First-principles data

DFT-LDA run on MnRh2Al (Fm-3m) finished: lowest Γ-point phonon frequency excluding acoustic modes (imaginary reported as negative) = 204.1 cm^-1